Calculated properties

Compound	Space group	System	Method	Remark	Result
In1 Y2 Zn1	Amm2	-	PET-MAD-S 1.6 (machine-learned potential)	without LO-TO splitting	highest zone-center phonon 179 cm⁻¹
C₂H₃AgClN	P2₁/m	-	HSE06+D3	-	lattice constant a 3.955 Å; lattice constant b 6.544 Å; lattice constant c 8.965 Å; density 2.667 g/cm³; mean distance to the nearest neighbour 1.388 Å; β of the conventional cell 98.26 °
Co4 Cu4 Ta1 Ti3	Pmm2	-	DFT (PBEsol)	-	density of states within about 0.4 eV of the Fermi level 0.972 states/eV per atom
Ba3MgTa2S9	P-3m1	-	MACE-MPA-0 (machine-learned potential)	without LO-TO splitting	highest zone-center phonon 417 cm⁻¹
Tl2MnF6	P-3m1	-	DFT (PBEsol)	-	hole mass (harmonic mean over directions) 2.020 m_e; shear modulus (Hill average) 8.14 GPa; Young's modulus (Hill average) 22.24 GPa; elastic constant C11 50.38 GPa; elastic constant C12 28.58 GPa; elastic constant C13 17.96 GPa
In2Si2O7	P21/c	-	r2SCAN meta-GGA	-	mean distance from the In site to its 6 nearest neighbours 2.182 Å
HfV5	P2/m	on the lattice of TiV5	MACE-MPA-0 (machine-learned potential)	-	bulk modulus 159 GPa
In1 Li2 S4 Sc1	P222₁	-	optPBE-vdW	-	calculated smallest direct gap 2.708 eV